DFT results

According to r²SCAN, KBe2F5 in C2 (-0.5% uniaxial strain parallel to [001]) has an atomic volume of 13 Å3/atom.
At the AM05 level, La2MnO4 in I4/mmm (remark: doubtful: it includes the strain energy of another functional's geometry) shows a heat of formation of -2.7 eV per atom.